Calculated properties

[r2SCAN+rVV10] H-terminated Si(100)-(2×1), one H per dimer atom, etch step (*Si)SiH3 + *Si-H → *Si-*Si + SiH4(g), where the two that stay were already bonded before the step (SiH4 leaving, with a neighbour's H; once the site has reacted with 2 H2), simulation cell with a 1.18 nm² cross-section parallel to the surface: zero-point energy correction to the barrier height = -0.05 eV, zero-point energy correction to the reaction energy, products separated = -0.07 eV
[r2SCAN+rVV10] adsorbate-free Si(001)-(2×1) strained biaxially by −1.5% in the surface plane, reaction Ga (second layer) + Si (top layer) → Ga (top layer) + Si (second layer) (direct exchange between the top two layers; the two bonded atoms swap places directly, with no adatom or vacancy to help), cell cross-section 2.29 nm² parallel to the surface: zero-point correction to the activation barrier (from an intermediate) = -0.04 eV, ΔE_ZPE of the reaction = 0.01 eV
[r2SCAN+rVV10] amorphous SiO2 with 4.1 OH per nm², etch step (*O)3SiF + HF(g) + iPrOH(g) → (*O)2SiF2 + *OH + CH3(CH(CH3)(OH))(g) (HF breaking the Si-O back bond, with iPrOH as the proton's relay), at the Si that starts bonded to F at 1.58, O at 1.60, O at 1.61 and O at 1.63 Å, whose 1.61 Å bond breaks, 1.45 nm² cell (remark: one patch of a glass that a learned potential made; one site of one small amorphous model; the reference surface relaxed to a lower form; the surface is metastable, as it has a lower form): zero-point contribution to the activation barrier measured from the adsorbed reactant = 0.02 eV, zero-point energy correction to the TS energy with respect to the isolated reactants = 0.15 eV, ΔZPE for co-adsorption of both molecules prior to reaction = 0.13 eV, ΔE_ZPE (separated reactants → separated products) = 0.08 eV
[r2SCAN+rVV10] clean Si(001)-(2×1), reaction GeH4(g) → GeH3* + H* (dissociative adsorption) at the two atoms of one dimer (bare Ge and bare Ge), cell cross-section 2.36 nm² parallel to the surface: ZPE contribution to the surface reaction barrier Ea, referenced to the adsorbed reactant = -0.05 eV, ZPE correction to the transition state energy, referenced to the separated reactants = -0.02 eV, ZPE correction to the adsorption energy of the unreacted adsorbed state = 0.03 eV, ZPE correction to the reaction energy, separated reactants → product = 0.04 eV
[r2SCAN+rVV10] clean Si(001)-2×1, reaction SiH2Cl2(g) → SiHCl2* + H* (dissociative adsorption; SiHCl2 goes to the Sn atom and H to the Si atom) at the two atoms of one dimer (bare Si and bare Sn), 2.36 nm² cell (remark: the saddle covers only part of the step): ZPE contribution to the surface reaction barrier Ea, referenced to the adsorbed reactant = -0.05 eV, ZPE correction to the transition state energy, referenced to the separated reactants = -0.03 eV
[r2SCAN+rVV10] clean germanium-terminated silicon (001) surface, 2×1, reaction Sn (second layer) + Ge (top layer) → Sn (top layer) + Ge (second layer) (direct exchange between the top two layers; the two bonded atoms swap places directly, with no adatom or vacancy to help), cell cross-section 2.36 nm² parallel to the surface (remark: a bare dimer is flat rather than buckled in some state): ΔZPE‡ = -0.03 eV, ΔE_ZPE of the reaction = 0.00 eV
[r2SCAN+rVV10] amorphous Si2N2O with 1.7 NH2, 3.4 OH and 3.4 NH per nm², etch step (*O)SiF3 + HF(g) → *OH + SiF4(g) (HF breaking the last Si-O back bond; once the site has reacted with 2 HF; the site also has a dative bond to *NH2), at the Si that starts bonded to F at 1.64, F at 1.64, F at 1.67, N at 1.75 and O at 1.77 Å, whose 1.77 Å bond breaks, 1.18 nm² cell (remark: one patch of a glass that a learned potential made; one site of one small amorphous model; the reference surface relaxed to a lower form; the saddle covers only a later part of the step; the surface is metastable, as it has a lower form): zero-point contribution to the activation barrier measured from the adsorbed reactant = -0.05 eV, zero-point energy correction to the TS energy with respect to the isolated reactants = 0.03 eV
[r2SCAN+rVV10] Ge(100)-(2×1):Cl with one Cl per dimer atom, etch step (*Ge)2(*GeCl)GeCl + H2O(g) → (*Ge)2GeCl(OH) + *GeHCl (H2O breaking the Ge-Ge dimer bond), computational cell spanning 1.28 nm² in the surface plane: zero-point contribution to the activation barrier measured from the adsorbed reactant = -0.12 eV, zero-point energy correction to the TS energy with respect to the isolated reactants = -0.05 eV, zero-point energy correction to the adsorption energy prior to reaction = 0.07 eV, zero-point energy correction to the reaction energy relative to the separated reactants = 0.00 eV
[r2SCAN+rVV10] (110) surface of niobium carrying 7.3 F per nm² on the terrace, etch step *NbF3 + *F → NbF4(g) (the Nb is an adatom, and takes F from the terrace), simulation cell with a 1.23 nm² cross-section parallel to the surface (remark: the saddle may be that of another motion): zero-point energy correction to the barrier height = -0.03 eV
[r2SCAN+rVV10] bare Ru(0001), reaction Et* → CH2=CH2* + H* (ligand's decomposition on a metal; following C2H6 → Et* + H), 1.01 nm² cell: ΔZPE‡ = -0.15 eV, ΔE_ZPE of the reaction = -0.12 eV
[r2SCAN+rVV10] clean molybdenum (110) surface, reaction ZnEt2 → ZnEt* + Et* (dissociative adsorption), cell cross-section 1.12 nm² parallel to the surface (remark: the saddle may be that of another motion): ZPE contribution to the surface reaction barrier Ea, referenced to the adsorbed reactant = -0.01 eV, ZPE correction to the transition state energy, referenced to the separated reactants = -0.05 eV
[r2SCAN+rVV10] GaN(0001) surface with 3/4 ML OH and 1/4 ML H2O atop the surface Ga atoms, etch step *Ga + *OH + HCl(g) → *Ga-Cl + H2O(g) (HCl turning OH into H2O), simulation cell with a 1.05 nm² cross-section parallel to the surface (remark: other bonds change too; the polar slab has an unscreened field; the saddle covers only a later part of the step; the saddle may be that of another motion; the surface is metastable, as it has a lower form): ΔZPE from the path's initial state to the transition state = 0.01 eV, ZPE correction to the transition-state energy (vs. separated reactants) = 0.14 eV
[r2SCAN+rVV10] H-covered Al0.25Ga0.75N(0001), reaction H* + H* → H2(g) (recombinative desorption) at two neighbouring top atoms (Ga-H and Ga-H), H on three top atoms in four, 1.04 nm² cell (remark: one random arrangement of the alloy): ΔZPE‡ = -0.09 eV, zero-point vibrational energy (ZPVE) correction to the reaction energy for forming the separated products = -0.15 eV
[r2SCAN+rVV10] hydroxylated monoclinic HfO2(-111) with 2.3 terminal OH, 2.3 bridging OH and 2.3 H2O per nm², etch step *Hf + *OH + HF(g) + HF(g) → *Hf-F + HF(g) + H2O(g) (HF turning OH into H2O, with a second HF as the proton's relay), simulation cell with a 1.31 nm² cross-section parallel to the surface (remark: the saddle covers only a later part of the step): ΔZPE from the path's initial state to the transition state = 0.00 eV, ZPE correction to the transition-state energy (vs. separated reactants) = 0.18 eV
[r2SCAN+rVV10] hydroxylated β-Ga2O3(010), with 5.8 terminal OH and 5.8 bridging OH per nm², reaction O-H* + (O)2GaEt* → (O)3Ga* + C2H6 (later ligand exchange; following O-H* + GaEt3 → O-GaEt2* + C2H6 and then O-H* + O-GaEt2* → (O)2GaEt* + C2H6; the grafted Ga is bonded to two O and two OH of the surface), 1.37 nm² cell: ΔZPE‡ = -0.14 eV, zero-point vibrational energy (ZPVE) correction to the reaction energy for forming the separated products = -0.04 eV
[r2SCAN+rVV10] hydroxylated cubic bixbyite In2O3(111) with 3.4 bridging OH groups per nm², reaction O-H* + ZnCl2 → O-ZnCl* + HCl (first ligand exchange), cell cross-section 1.78 nm² parallel to the surface: ZPE contribution to the surface reaction barrier Ea, referenced to the adsorbed reactant = -0.12 eV, ZPE correction to the transition state energy, referenced to the separated reactants = -0.09 eV, ZPE correction to the adsorption energy of the unreacted adsorbed state = 0.03 eV, ZPE(separated products) − ZPE(separated reactants) = -0.11 eV
[r2SCAN+rVV10] amorphous AlF3, ligand transfer F* + Si(CH3)4 → CH3* + SiF(CH3)3, which hands CH3 to a top Al atom (originally bonded to 5 F), 1.39 nm² cell (remark: one site of one small amorphous model): zero-point energy contribution to the activation energy from the adsorbed state = -0.02 eV, ZPE correction to the transition-state energy (vs. separated reactants) = -0.02 eV, ZPE correction to the adsorption energy before reaction = 0 eV, ZPVE correction to ΔE_rxn (separated products relative to separated reactants) = -0.02 eV
[r2SCAN+rVV10] hydroxylated α-Al2O3(0001), with 15.3 bridging OH per nm², reaction O-H* + Hf(NEtMe)4 → O-Hf(NEtMe)3* + HNEtMe (first ligand exchange), 1.37 nm² cell: ZPE contribution to the surface reaction barrier Ea, referenced to the adsorbed reactant = -0.07 eV, ZPE correction to the transition state energy, referenced to the separated reactants = -0.04 eV, ZPE correction to the adsorption energy of the unreacted adsorbed state = 0.02 eV
[r2SCAN+rVV10] fluorine-terminated m-ZrO2(-111) with a F surface density of 18.0 nm⁻², ligand transfer F* + Ga(NMe2)3 → NMe2* + GaF(NMe2)2, which hands NMe2 to a top Zr atom (originally bonded to 5 F and 3 O), simulation cell with a 1.33 nm² cross-section parallel to the surface (remark: the starting site has a lower form; the surface is metastable, as it has a lower form): zero-point energy contribution to the activation energy from the adsorbed state = -0.04 eV, ZPE correction to the transition-state energy (vs. separated reactants) = 0.04 eV, ZPE correction to the adsorption energy before reaction = 0.08 eV, ZPVE correction to ΔE_rxn (separated products relative to separated reactants) = 0.01 eV